Calculated properties

PBEsol gives h-BN-like GaN with 37.5% Sc substitution on the cation sublattice, layers constrained to be planar (stress-free, Ga30Sc18N48 SQS supercell, one configuration) (remark: the same calculation in HSE06 missed its lab check) a calculated electronic band gap (counting any defect levels) of 1.65 eV.